Simulation summary

An O atom (bonded to 3 In and 1 Ga; 2.95 Å from the defect) at an O vacancy (charge +2; the missing O was bonded to 2 In, 1 Ga and 1 Zn; nearest metals Ga at 2.2 Å, Zn at 2.4 Å, In at 2.4 Å, In at 3.0 Å and Zn at 3.4 Å) in a-InGaZnO<sub>4</sub> was studied in HSE06 on r2SCAN geometries (remark: such values missed their lab check; a learned potential made the glass), where its quadrupole coupling C_Q of ¹⁷O equals 2.73 MHz.